Task: estimate the r2SCAN+rVV10 result for monoclinic Cu4RbCsF12 (P21).
Answer: incompressibility 43 GPa

Q: What does r2SCAN give for Al3O5 (P-1)?
A: The maximum local moment m_max is 0.59 Bohr magnetons, the magnetic polarization J is 0.00 T and the ferromagnetic stabilization energy relative to the lowest competing magnetic order is -5 meV per magnetic atom.

Task: estimate the r2SCAN+U result for hexagonal HfCoO3 (P63mc).
Answer: D_calc 8.05 g/cc

Q: What does r2SCAN+rVV10 give for monoclinic Ag4Se (P21/m)?
A: The volume is 18.3 Å^3/atom.

Q: What does r2SCAN give for a (110)-oriented surface of tetragonal CuMn2 (I4/mmm)?
A: The surface energy per unit area is 1.72 J/m^2.

Q: What does r2SCAN give for CoInSn2 (I4/mmm)?
A: The maximum local moment m_max is 1.13 Bohr magnetons, the magnetic polarization J is 0.00 T, the abs((N_↑ − N_↓)/(N_↑ + N_↓)) at E_F is 0.00 % and the ferromagnetic stabilization energy relative to the lowest competing magnetic order is -52 meV per magnetic atom.

Q: What does r2SCAN+rVV10 give for Sc3InHf2S10 (I41/amd)?
A: The net magnetization is 0.00 Bohr magnetons per atom.

Task: estimate the PBEsol+DMFT at 600 K with a fixed double counting result for Mn2Fe3Al3 (Immm).
Answer: magnetic-ion contribution to the states at the poorer edge of the DMFT gap (0 if there is no gap or a wide band sets it) 0.00 % and mean persistent Mn moment (DMFT) 2.80 Bohr magnetons